Simulation summary

compound & symmetry & functional & result & experiment \\
\hline
CaPt2O4 & I41/a & r²SCAN & ΔE$_{f}$ -1.42 eV/atom & - \\
KNaO (potassium sodium oxide) & Cmcm & r2SCAN+rVV10 & net magnetic moment μ 0.00 μB/atom & - \\
Rb3OBr & Pm-3m & HSE06 under pressure (with r2SCAN's cells and pressures) & dE_g/d ln V of the lowest direct gap (HSE06) -1.13 eV & - \\
CdGaAlTe$_{4}$ (cadmium gallium aluminum telluride) & I$\bar{4}$ & r2SCAN with spin-orbit coupling & r2SCAN valence-band split-off energy 0.820 eV; VBM spin splitting (r2SCAN) 0.000 meV; r2SCAN Rashba coefficient α$_{R}$ at the valence band maximum 0.08 eV Å; CBM spin splitting (r2SCAN) 0.000 meV; r²SCAN conduction-band-edge Rashba constant 0.04 eV Å & - \\
EuHf(BO$_{3}$)$_{2}$ & R$\bar{3}$ & r²SCAN & ρ 6.15 g/cm^3; energy relative to competing phases -9 meV atom⁻¹; E$_{coh}$ 6.96 eV/atom & - \\
LaRhSi & P4/nmm & r2SCAN+rVV10 & ρ 7.13 g/cm^3; E$_{coh}$ 5.95 eV/atom; electronic DOS g(E$_{F}$) 0.58 per eV per atom & - \\
NiB$_{2}$O$_{4}$ & C2 & r2SCAN+U & largest atom-resolved magnetic moment 1.68 μB; magnetization 0.00 T; E(lowest non-FM order) − E(FM) -7 meV per magnetic atom & - \\
Mn$_{2}$FeH$_{5}$ (manganese iron hydride) & I4mm & r²SCAN & computed band gap E$_{g}$ 0.13 eV & - \\
B-Ta$_{2}$O$_{5}$ & - & HSE06 & ΔE$_{f}$ -2.93 eV/atom & Ta2O5 (β): formation enthalpy -489 kcal/mol, or -3.029 eV/atom (powder, 298.15 K, combustion bomb calorimetry) \\
Li$_{3}$Ga$_{2}$H$_{8}$(BH$_{4}$) & P2/c & r²SCAN & ΔE$_{f}$ -0.22 eV/atom & - \\
InTaF$_{6}$ (indium tantalum fluoride) & P$\bar{3}$1c & GGA-PBE & ρ 3.25 g/cm^3; energy relative to competing phases 3 meV atom⁻¹; E$_{coh}$ 5.12 eV/atom & - \\
PON & Pca21 & r2SCAN+D4 & ρ 2.90 g/cm^3; energy relative to competing phases 237 meV atom⁻¹ & - \\